Computed values

molybdenum monophosphide [P-6m2], vacancy-assisted Al migration, Mo-site substitutional–vacancy pair, vacancy also on the Mo site / r²SCAN (remark: a structure wasn't relaxed in its final electronic state) / QTAIM (Bader) net atomic charge of Al at the saddle point: 2.11 e / Al magnetic moment at the saddle point: 0.0 μ_B / transition-state relaxation volume: 7.5 Å^3 / shortest Al-P interatomic distance at the saddle point: 2.48 angstrom / shortest Al-Mo interatomic distance at the saddle point: 3.08 angstrom
amorphous indium gallium oxide with an atomic In:Ga ratio of 2:1, O atom (bonded to 2 In and 2 Ga; 3.44 Å from the defect) at an O vacancy holding one H (charge -1; as H on metal; the missing O was bonded to 2 In and 1 Ga; nearest metals In at 1.4 Å, In at 1.9 Å, Ga at 2.2 Å, In at 3.4 Å and In at 3.4 Å) / r²SCAN (remark: such values missed their lab check; a learned potential made the glass; metals trap two of the electrons, and in HSE06 such forms are almost never as stable as charge +1) / ¹⁷O quadrupole coupling C_Q (eQV_zz/h): 1.59 MHz / asymmetry ηQ of the quadrupole coupling tensor: 0.78
Chevrel-phase YMo6S8, r2SCAN-relaxed structure / LAK + Boltzmann transport with a constant relaxation time (remark: the same calculation in r2SCAN missed its lab check on Hall coefficients for a constant mean free path; so anisotropic that a polycrystal's value can lie far from the mean) / ordinary RH at 295 K (H ∥ a, low-field limit, negative if electron-like): 13.9 ×10⁻¹⁰ m³/C / ordinary weak-field Hall coefficient at 295 K with the field along the c axis (negative for electron-like carriers): 51.5 ×10⁻¹⁰ m³/C / direction-averaged ordinary low-field Hall coefficient RH at 295 K (negative for electrons): 26.4 ×10⁻¹⁰ m³/C
single Ru atom on freestanding 1H-phase MoS2 monolayer with both S atoms removed from each of two neighbouring columns, where the atom settles on the sheet / r2SCAN+rVV10 / Bader effective charge of Ru, positive for electron loss: 0.04 e / μ_Ru (Hirshfeld): 1.79 μ_B / total spin moment of the cell: 2 μ_B / distance of closest approach between Ru and Mo atoms: 2.45 angstrom / distance of closest approach between Ru and S atoms: 2.51 angstrom
ScRuSi [Pnma], monocrystalline with (011) top facet, current flow in the plane of that facet and normal to [100], zero surface specularity / r2SCAN + a Boltzmann size-effect model (remark: not checked against measurements; its bulk resistivity comes from a calculation that missed its lab check) / resistivity of a 5 nm wide square wire at 295 K: 83.8 μΩ cm / resistivity of a 10 nm wide square wire at 295 K: 72.6 μΩ cm / resistivity of a 20 nm wide square wire at 295 K: 67.3 μΩ cm
zinc(II) oxide, Y replacing Zn, direction-averaged, q = +1, n_def = 1e20 cm⁻³, carrier-phonon scattering not included / PBEsol (partly with r2SCAN force constants) + T-matrix and Boltzmann transport (remark: the same calculation in r2SCAN missed its lab check on dopants that give free carriers; the defect's scattering is probably a little low) / phonon thermal conductivity at 300 K with defect-induced force-constant changes but no mass difference: 32.9 W/m·K
bare, unpassivated (100) TiN, Cl atom (bonded to Ti of the surface) of reacted Si(nPr)Cl3 (split into C3H7Cl2Si (on Ti) and Cl (on Ti)), adsorption density 0.86 nm⁻² / RPBE ΔSCF on r2SCAN+rVV10 geometries (remark: not checked against measurements; other products may be lower) / core-level Cl 2p3/2 binding-energy shift (relative to Cl bonded to Si in gaseous Si(nPr)Cl3, after adding the adsorbate-free surface's work function): -5.35 eV
decomposition of surface-bound Si3H8 to surface-bound SiH3SiH2 and SiH3 on silicon-terminated CoSi2(111) / r2SCAN+rVV10//rev-vdW-DF2 (remark: the same calculation in rev-vdW-DF2 missed its lab check; an adsorbed state has a lower form, perhaps behind a barrier) / intrinsic activation energy of the surface step, from the adsorbed reactant: 0.73 eV
Ta atom dissolved interstitially in amorphous W2N, largest interstitial voids as initial sites, relaxed, arithmetic mean over sites / r²SCAN (remark: a learned potential made the glass) / Bader charge of Ta at rest: 1.71 e / V_Bader(Ta) at the energy minimum: 12.2 Å^3 / atomic magnetic moment of Ta at a local energy minimum: 0.0 μ_B / minimum interatomic distance to Ta at its resting site: 2.03 angstrom
amorphous SiO2 with 4.1 OH per nm², reaction O-H* + Ru(C6H6)(chd) → O-Ru(C6H6)(chd·H)* (Ru(C6H6)(chd) = (benzene)(1,3-cyclohexadiene)ruthenium) at a full inhibitor layer of bis(dimethylamino)dimethylsilane (bound by SiMe2(NMe2)2 + H* → SiC4H12N* + C2H7N; 2.1 per nm²), 1.45 nm² cell / ωB97M-V//r2SCAN+rVV10 (remark: not checked against measurements; one patch of a glass that a learned potential made; the slab has a lower form) / transition-state energy relative to the separated reactants: 1.35 eV / ETS − EIS, with the adsorbed state as initial state (IS): 2.29 eV / shift of the transition-state energy by the inhibitor, inhibited less uninhibited surface, each at its best site: 1.67 eV / reaction energy from the separated reactants to the adsorbed products: 0.40 eV
gaseous V(vinyl)Cl3, name: trichloro(vinyl)vanadium / ωB97X-D3(BJ) / zero-point vibrational energy (ZPVE): 1.246 eV
TiNiSi-type LaPdSn, r2SCAN-relaxed structure, b < a < c / r2SCAN + Boltzmann transport with a constant relaxation time (remark: this method missed its lab check on Hall coefficients for a constant mean free path) / ordinary RH at 295 K (H ∥ a, low-field limit, negative if electron-like): 4.68 ×10⁻¹⁰ m³/C / ordinary Hall effect (OHE) coefficient in a weak b-axis magnetic field at 295 K (negative for electrons): -0.827 ×10⁻¹⁰ m³/C / ordinary weak-field Hall coefficient at 295 K with the field along the c axis (negative for electron-like carriers): 6.73 ×10⁻¹⁰ m³/C / direction-averaged ordinary low-field Hall coefficient RH at 295 K (negative for electrons): 3.53 ×10⁻¹⁰ m³/C
2H-tungsten(IV) selenide, N–vacancy complex (N(Se)–V(Se)), 2H polytype, at the measured lattice, charge +1, atom: Se with 3 W at 2.50 to 2.55 Å, 3.2 Å from the defect / r2SCAN ΔSCF (remark: such values missed their lab check, which had only other elements) / Se 3d core-electron binding energy shift (ΔCEBE) relative to the pristine lattice: 0.49 eV / initial-state term of ΔEB(Se 3d) (defective minus perfect crystal): 0.52 eV / ΔEB(Se 3d) due to final-state effects (vs. the pristine host): -0.03 eV
hydrogen-terminated silicon (111) with one Si-H bond per top-layer atom, etch step (*Si)GeHCl2 → *SiH + GeCl2(g) (GeCl2 leaving), periodic slab with a lateral area of 1.15 nm² / HSE06-D3(BJ)//r2SCAN+rVV10 (remark: r2SCAN+rVV10 missed its lab check on barriers) / energy barrier: 1.68 eV / reverse barrier from the adsorbed products: 1.09 eV
nitrogen incorporated in place of oxygen in an amorphous oxide of In, Ga and Zn in the atomic ratio 1:3:2, first shell of the O site before the defect is introduced: Ga at 1.87 Å, In at 2.07 and 2.07 Å / HSE06 (remark: a learned potential made the glass; not checked against measurements, and a related check on crystals missed; a single hole may be bound too weakly; one site in one model) / effective correlation energy U_eff: 1.31 eV
surface reaction CHNH2(ads) → CNH2(ads) + H(ads) on C49-TiSi2(021) with Si termination (lattice parameters a < c < b) / optB88-vdW//rev-vdW-DF2 (remark: the same calculation in rev-vdW-DF2 missed its lab check) / intrinsic activation energy of the surface step, from the adsorbed reactant: 0.90 eV